DFT results

Task: estimate the rev-vdW-DF2 result for C$_2$H$_4$ adsorbed on O-precovered Mo(110) with 8.0 O atoms per nm² (1.12 nm² cell).
Answer: q$_{ads}$ (Bader) -0.55 e, adsorption-induced work function change -0.32 eV and ω$_{max}$ of the adsorbate (harmonic) 3018 1/cm

Q: What does r2SCAN+rVV10 give for GaMe3 adsorbed on α-cristobalite SiO2(101) with 4.9 F per nm² (coverage 0.61 per nm², intact)?
A: The adsorbate net charge from Bader analysis is 0.03 e and the ΔE$_{vac}$ on adsorption is -0.01 eV.

Task: estimate the rev-vdW-DF2 result for atomic Ru adsorbed on Ru(0001) precovered with 7.9 SiF per nm² (1.02 nm² cell) (remark: the layer has a lower arrangement that the search missed; the search may have missed a lower arrangement of the layer).
Answer: q$_{ads}$ (Bader) -0.45 e, adsorption-induced work function change 0.17 eV and ω$_{max}$ of the adsorbate (harmonic) 224 1/cm

Q: What does r2SCAN+rVV10 give for HI on freestanding 1L-MoS$_2$ (coverage 0.72 per nm², intact)?
A: The adsorbate net charge from Bader analysis is 0.00 e and the ΔE$_{vac}$ on adsorption is -0.11 eV.

Q: What does rev-vdW-DF2 give for HF adsorbed on N-precovered Rh(111) with 6.0 N atoms per nm² (1.01 nm² cell) (remark: the layer rearranges into a lower form than its reference)?
A: The q$_{ads}$ (Bader) is -0.01 e, the adsorption-induced work function change is -0.17 eV and the ω$_{max}$ of the adsorbate (harmonic) is 3782 1/cm.

Q: What does rev-vdW-DF2 give for CH$_3$C(CH$_2$)(CH$_3$)N/β-Mo$_2$N(001) (mixed Mo/N termination)?
A: The q$_{ads}$ (Bader) is -1.22 e, the work function change upon adsorption at one adsorbate per 1.08 nm² is -0.30 eV and the ω$_{max}$ of the adsorbate (harmonic) is 3014 1/cm.

Q: What does r2SCAN+rVV10 give for B$_2$H$_6$ on fluorinated wurtzite ZnO(10$\bar{1}$0), surface F density 11.9 × 10¹⁴ cm⁻² (coverage 0.75 per nm², intact) (remark: the surface is metastable, as it has a lower form; at best metastable, as a reacted form is lower in r2SCAN+rVV10)?
A: The adsorbate net charge from Bader analysis is 0.05 e and the ΔE$_{vac}$ on adsorption is -0.19 eV.

Task: estimate the r2SCAN+rVV10 result for TaF$_5$ adsorbed at the bare (110) facet of RuAl (coverage 1.00 per nm², intact).
Answer: adsorbate net charge from Bader analysis -0.78 e and work function change upon adsorption 0.85 eV

Q: What does r2SCAN+rVV10 give for MeCHO adsorbed on TiN(111), with a full layer of O in the places of the next N (coverage 1.08 per nm², intact) (remark: an idealized termination; a bond of the surface opens)?
A: The adsorbate net charge from Bader analysis is -0.08 e and the work function change upon adsorption is -2.02 eV.

Task: estimate the r2SCAN+rVV10 result for CH$_2$ on clean Co(0001) (coverage 1.19 per nm², intact).
Answer: adsorbate net charge from Bader analysis -0.58 e, work function change upon adsorption -0.33 eV and absolute Hirshfeld spin moment of the adsorbate 0.04 μ_B

Task: estimate the r2SCAN+rVV10 result for atomic H adsorbed on fluorinated α-Al2O3(0001), with 15.3 bridging F per nm² (coverage 0.73 per nm²).
Answer: adsorbate net charge from Bader analysis 0.01 e, ΔE$_{vac}$ on adsorption 0.01 eV and absolute Hirshfeld spin moment of the adsorbate 0.94 μ_B

Task: estimate the r2SCAN+rVV10 result for atomic N adsorbed on fluorinated rutile SnO2(110), with 4.7 terminal F and 4.7 bridging F per nm² (coverage 0.78 per nm²) (remark: at best metastable, as a reacted form is lower in r2SCAN+rVV10).
Answer: adsorbate net charge from Bader analysis 0.01 e, ΔE$_{vac}$ on adsorption -0.04 eV and absolute Hirshfeld spin moment of the adsorbate 2.92 μ_B

Q: What does r2SCAN+rVV10 give for AlEt3 adsorbed on bare W(110) (coverage 0.88 per nm², intact) (remark: at best metastable, as a reacted form is lower in r2SCAN+rVV10)?
A: The adsorbate net charge from Bader analysis is 0.04 e and the work function change upon adsorption is -1.10 eV.

Q: What does r2SCAN+rVV10 give for AlMe3 adsorbed on 4H-SiC(000-1), with one H on each top C atom (coverage 1.02 per nm², intact)?
A: The adsorbate net charge from Bader analysis is -0.01 e and the ΔE$_{vac}$ on adsorption is 0.08 eV.

Q: What does rev-vdW-DF2 give for CH$_3$N(CH$_2$)CCH$_2$ on the Si-terminated (111) surface of NiSi$_2$?
A: The q$_{ads}$ (Bader) is -1.88 e, the work function change upon adsorption at one adsorbate per 1.15 nm² is -0.54 eV and the ω$_{max}$ of the adsorbate (harmonic) is 3015 1/cm.

Q: What does rev-vdW-DF2 give for atomic Si adsorbed on Si-terminated CoSi2(111) precovered with 16.1 Si per nm² (1.12 nm² cell)?
A: The q$_{ads}$ (Bader) is 0.25 e, the adsorption-induced work function change is -0.31 eV and the ω$_{max}$ of the adsorbate (harmonic) is 244 1/cm.

Q: What does rev-vdW-DF2 give for the CH/Ni(111) adsorption system?
A: The q$_{ads}$ (Bader) is -0.39 e, the work function change upon adsorption at one adsorbate per 0.85 nm² is -0.18 eV and the ω$_{max}$ of the adsorbate (harmonic) is 2982 1/cm.

Q: What does rev-vdW-DF2 give for CHCCHCHCHC adsorbed on Cu(111)?
A: The q$_{ads}$ (Bader) is -1.11 e, the work function change upon adsorption at one adsorbate per 0.9 nm² is -0.72 eV and the ω$_{max}$ of the adsorbate (harmonic) is 3074 1/cm.

Q: What does rev-vdW-DF2 give for adsorbed CH$_3$CHCH on Al/Sc-terminated Al$_3$Sc(111)?
A: The q$_{ads}$ (Bader) is -0.94 e, the work function change upon adsorption at one adsorbate per 1.16 nm² is -0.37 eV and the ω$_{max}$ of the adsorbate (harmonic) is 3014 1/cm.

Q: What does r2SCAN+rVV10 give for the HF/β-Si$_3$N$_4$(10$\bar{1}$0) adsorption system, bare surface (coverage 0.76 per nm², intact) (remark: at best metastable, as a reacted form is lower in r2SCAN+rVV10)?
A: The adsorbate net charge from Bader analysis is -0.01 e and the ΔE$_{vac}$ on adsorption is -0.49 eV.

Q: What does rev-vdW-DF2 give for AlF2 adsorbed on Al-terminated Al3Ti(110)?
A: The q$_{ads}$ (Bader) is -0.67 e, the work function change upon adsorption at one adsorbate per 1.4 nm² is 0.41 eV and the ω$_{max}$ of the adsorbate (harmonic) is 783 1/cm.

Task: estimate the r2SCAN+rVV10 result for pyrrole adsorbed on bare θ-TaN(0001), ending in Ta (coverage 1.12 per nm², intact) (remark: the surface is metastable, as it has a lower form).
Answer: adsorbate net charge from Bader analysis -1.65 e and work function change upon adsorption -1.47 eV

Task: estimate the rev-vdW-DF2 result for CNH$_2$ adsorbed on the Al-terminated θ-CuAl$_2$(001) surface.
Answer: q$_{ads}$ (Bader) -2.08 e, work function change upon adsorption at one adsorbate per 1.46 nm² -0.35 eV and ω$_{max}$ of the adsorbate (harmonic) 3409 1/cm

Q: What does rev-vdW-DF2 give for the CH$_3$N(CH)CH$_3$/Ir(111) adsorption system?
A: The q$_{ads}$ (Bader) is -0.10 e, the work function change upon adsorption at one adsorbate per 1.03 nm² is -1.16 eV and the ω$_{max}$ of the adsorbate (harmonic) is 3035 1/cm.

Task: estimate the rev-vdW-DF2 result for SiF$_2$CH$_3$ adsorbate on the silicon-terminated (112) face of tetragonal-phase MoSi$_2$.
Answer: q$_{ads}$ (Bader) -0.06 e, work function change upon adsorption at one adsorbate per 1.24 nm² 0.15 eV and ω$_{max}$ of the adsorbate (harmonic) 3029 1/cm

Task: estimate the rev-vdW-DF2 result for Ni(tmeda)Cl adsorbed on Ni/Si-terminated NiSi(111) (tmeda: tetramethylethylenediamine).
Answer: q$_{ads}$ (Bader) -0.67 e, work function change upon adsorption at one adsorbate per 1.54 nm² -1.45 eV and ω$_{max}$ of the adsorbate (harmonic) 3069 1/cm

Task: estimate the r2SCAN+rVV10 result for CO adsorbed on Si(100)-(2×1), with one F on each dimer atom (coverage 0.85 per nm², intact) (remark: at best metastable, as a reacted form is lower in r2SCAN+rVV10).
Answer: adsorbate net charge from Bader analysis 0.02 e and ΔE$_{vac}$ on adsorption -0.07 eV

Task: estimate the rev-vdW-DF2 result for IrCl/IrSi(011), Si-terminated, axes b < a < c.
Answer: q$_{ads}$ (Bader) -1.01 e, work function change upon adsorption at one adsorbate per 1.57 nm² 0.27 eV and ω$_{max}$ of the adsorbate (harmonic) 333 1/cm

Task: estimate the r2SCAN+rVV10 result for benzotriazole adsorbed on bare Cu2O(111) (coverage 0.81 per nm², intact).
Answer: adsorbate net charge from Bader analysis 0.05 e and ΔE$_{vac}$ on adsorption -1.11 eV

Task: estimate the r2SCAN+rVV10 result for SiMe3(NMe2) adsorbed on fluorinated bixbyite Y2O3(111), with 3.1 bridging F per nm² (coverage 0.52 per nm², intact).
Answer: adsorbate net charge from Bader analysis 0.00 e and ΔE$_{vac}$ on adsorption -0.37 eV

Task: estimate the rev-vdW-DF2 result for Cp adsorbed on Si-terminated C54-TiSi2(111) precovered with 8.8 Si per nm² (1.36 nm² cell).
Answer: q$_{ads}$ (Bader) -1.68 e, adsorption-induced work function change -0.44 eV and ω$_{max}$ of the adsorbate (harmonic) 3106 1/cm

Q: What does r2SCAN+rVV10 give for H$_2$O on the bare dimer-reconstructed (100) surface of diamond, (2×1) with symmetric dimers (coverage 0.99 per nm², intact) (remark: a lower magnetic state wasn't used; at best metastable, as a reacted form is lower in r2SCAN+rVV10)?
A: The adsorbate net charge from Bader analysis is 0.00 e and the ΔE$_{vac}$ on adsorption is -0.59 eV.